compound, symmetry, theory, result
HfMnNb, "I4mm, #107", r²SCAN, avg. Bader vol. (Hf) 15.7 Å3; avg. Bader vol. (Nb) 17.8 Å3; avg. Bader vol. (Mn) 16.1 Å3
Bi₆Br₁₂Ca₅O₈, "Immm, #71", r²SCAN, avg. Bader vol. (Ca) 13.2 Å3; avg. Bader vol. (Bi) 20.0 Å3; avg. Bader vol. (O) 13.2 Å3; avg. Bader vol. (Br) 37.3 Å3
CaO₇Ti₃, "Pnma, #62", r²SCAN, avg. Bader vol. (Ca) 12.0 Å3; avg. Bader vol. (Ti) 7.9 Å3; avg. Bader vol. (O) 15.7 Å3
AsScSeY, "R3m, #160", r²SCAN, avg. Bader vol. (Y) 16.8 Å3; avg. Bader vol. (Sc) 11.4 Å3; avg. Bader vol. (As) 31.0 Å3; avg. Bader vol. (Se) 31.6 Å3
Al₃Ga₂Ta₂Zn, "P4̄m2, #115", r²SCAN, avg. Bader vol. (Ta) 20.2 Å3; avg. Bader vol. (Zn) 14.6 Å3; avg. Bader vol. (Ga) 17.6 Å3; avg. Bader vol. (Al) 11.1 Å3
AgBa₄Ge₃, "Pmm2, #25", r²SCAN, avg. Bader vol. (Ba) 32.4 Å3; avg. Bader vol. (Ag) 35.5 Å3; avg. Bader vol. (Ge) 36.7 Å3
AgCa₂Cu₃P₄, "P4̄m2, #115", r²SCAN, avg. Bader vol. (Ca) 13.2 Å3; avg. Bader vol. (Cu) 13.2 Å3; avg. Bader vol. (Ag) 17.8 Å3; avg. Bader vol. (P) 20.6 Å3
MnN₅Ti₄, "I4/m, #87", r²SCAN, avg. Bader vol. (Mn) 8.2 Å3; avg. Bader vol. (Ti) 7.6 Å3; avg. Bader vol. (N) 11.3 Å3
K3LuGe2O7, P63/mmc, r²SCAN, avg. Bader vol. (K) 19.9 Å3; avg. Bader vol. (Lu) 11.7 Å3; avg. Bader vol. (Ge) 7.8 Å3; avg. Bader vol. (O) 17.2 Å3
Rb6Cl5F, C2/m, r²SCAN+rVV10, avg. Bader vol. (Rb) 28.5 Å3; avg. Bader vol. (Cl) 38.9 Å3; avg. Bader vol. (F) 21.7 Å3
AlGaZn₄, "Pmmm, #47", r²SCAN, avg. Bader vol. (Zn) 15.3 Å3; avg. Bader vol. (Ga) 16.6 Å3; avg. Bader vol. (Al) 13.2 Å3
C₄Ta₃Zr, "Pm3̄m, #221", r²SCAN, avg. Bader vol. (Zr) 10.4 Å3; avg. Bader vol. (Ta) 11.1 Å3; avg. Bader vol. (C) 12.1 Å3
At₂Br, "C2, #5", r²SCAN+rVV10, avg. Bader vol. (At) 44.1 Å3; avg. Bader vol. (Br) 36.7 Å3
GaTiV₂, "Cmcm, #63", r²SCAN, avg. Bader vol. (Ti) 11.9 Å3; avg. Bader vol. (V) 13.1 Å3; avg. Bader vol. (Ga) 21.0 Å3
SrTl₃, "Pm3̄m, #221", r²SCAN, avg. Bader vol. (Sr) 20.3 Å3; avg. Bader vol. (Tl) 33.6 Å3
Cs₂Se₄UY, "P2/m, #10", r²SCAN+rVV10, avg. Bader vol. (Cs) 37.4 Å3; avg. Bader vol. (Y) 15.7 Å3; avg. Bader vol. (U) 22.9 Å3; avg. Bader vol. (Se) 37.7 Å3
BaCr2P2, I4/mmm, r²SCAN, avg. Bader vol. (Ba) 26.0 Å3; avg. Bader vol. (Cr) 12.5 Å3; avg. Bader vol. (P) 25.9 Å3
AlSnV₄, "P4/mmm, #123", r²SCAN, avg. Bader vol. (V) 13.8 Å3; avg. Bader vol. (Al) 15.0 Å3; avg. Bader vol. (Sn) 21.9 Å3
Ca₂O₆RuSb, "P2₁/c, #14", r²SCAN, avg. Bader vol. (Ca) 11.2 Å3; avg. Bader vol. (Ru) 12.1 Å3; avg. Bader vol. (Sb) 9.0 Å3; avg. Bader vol. (O) 12.5 Å3
Sr5Rh14B10, Fmmm, r²SCAN, avg. Bader vol. (Sr) 16.0 Å3; avg. Bader vol. (Rh) 16.8 Å3; avg. Bader vol. (B) 8.4 Å3
Ni₉S₈, "Fm3̄m, #225", r²SCAN, avg. Bader vol. (Ni) 11.0 Å3; avg. Bader vol. (S) 18.9 Å3
C₁₈H₃BF₁₂, "Aea2, #41", r²SCAN+rVV10, avg. Bader vol. (C) 9.5 Å3; avg. Bader vol. (H) 5.7 Å3; avg. Bader vol. (B) 3.0 Å3; avg. Bader vol. (F) 15.4 Å3
CaMnN2, Pnma, r²SCAN, avg. Bader vol. (Ca) 12.1 Å3; avg. Bader vol. (Mn) 9.4 Å3; avg. Bader vol. (N) 14.7 Å3
AtCeO, "P4/nmm, #129", r²SCAN+rVV10, avg. Bader vol. (Ce) 19.6 Å3; avg. Bader vol. (O) 13.3 Å3; avg. Bader vol. (At) 48.2 Å3